Q: What does r²SCAN-D4//ωB97X-D3(BJ) give for gaseous Cr(OH)⁻ (quintet, anion of: hydroxochromium)?
A: The Eel(septet) − Eel(quintet) is 0.08 eV.

Task: estimate the r²SCAN-D4//ωB97X-D3(BJ) result for gaseous FeCl3⁺ (quintet, cation of: iron trichloride) (remark: a ground state's spin is unsure).
Answer: Eel(septet) − Eel(quintet) 0.11 eV

Q: What does r²SCAN-D4//ωB97X-D3(BJ) give for gaseous MoEt⁻ (quintet, anion of: ethylmolybdenum)?
A: The Eel(septet) − Eel(quintet) is 0.20 eV.